| compound | system | functional | remark | O 1s binding energy (referenced to the Fermi level, calibrated to one measured line) [eV] |
|---|---|---|---|---|
| Ru(0001) with one hcp-bound O atom per four top-layer Ru atoms (2×2 periodicity) | O atom (bonded to 3 Ru of the surface) of reacted O3 (split into O (on Ru) and O2 (on Ru)), adsorbed at an areal density of 0.99/nm² | PBEsol ΔSCF on r2SCAN+rVV10 geometries | other products may be lower | 530.36 |